Computed values

| formula | symmetry | functional | result | observed |
|---|---|---|---|---|
| Eu1 O6 Ta2 | Pnma | r2SCAN | crystallographic density Dx 8.67 g cm⁻³; formation energy with respect to competing phases -34 meV/atom; E_coh 7.19 eV/atom | - |
| Cu1 Sb1 Se1 Te1 | Pnma | r²SCAN+rVV10 | crystallographic density Dx 6.22 g cm⁻³; formation energy with respect to competing phases 15 meV/atom; E_coh 3.20 eV/atom | - |
| Ir1 P2 | Fdd2 | r2SCAN | crystallographic density Dx 9.18 g cm⁻³; formation energy with respect to competing phases 29 meV/atom; E_coh 5.43 eV/atom | Ir1 P2 (P21/c): density = 9.32 g/cm³ (300 K) |
| Ba1 La1 O6 Ta1 V1 | Pc | r²SCAN+U | crystallographic density Dx 7.53 g cm⁻³ | - |
| Mg11 Tm3 | Immm | r2SCAN | crystallographic density Dx 3.73 g cm⁻³; density of states at the Fermi level 0.60 per eV per atom | - |
| Ag2 Al1 Mg4 S8 Sc1 | Cmmm | r2SCAN | crystallographic density Dx 3.69 g cm⁻³; formation energy with respect to competing phases 50 meV/atom; E_coh 4.11 eV/atom | - |
| Be2 Hf1 O4 | C222 | r2SCAN | crystallographic density Dx 7.19 g cm⁻³; formation energy with respect to competing phases 300 meV/atom; E_coh 6.65 eV/atom | - |
| Co5 Ga8 | P4/mmm | r2SCAN | crystallographic density Dx 7.88 g cm⁻³; formation energy with respect to competing phases -2 meV/atom; E_coh 3.77 eV/atom; density of states at the Fermi level 0.39 per eV per atom | - |